At the PBEsol level, Fe5PtPd3Ni [P4mm] (-1% biaxial strain parallel to (100)) shows a near-Fermi-level density of states (DOS, window half-width ≈ 0.2 eV) of 0.703 states/eV per atom, a spin polarization near the Fermi level of -55.31 %, a largest atomic spin magnetic moment of 2.850 μB, an elastic strain energy of 3.577 meV/atom and an avg. in-plane stress (+ = tension) of -4.434 GPa.
At the MS0 level, Sc5Ge3 [P6_3/mcm] (biaxially strained by +3% in the (0001) plane, cell otherwise fixed) shows a computed band-gap energy of 0.00 eV.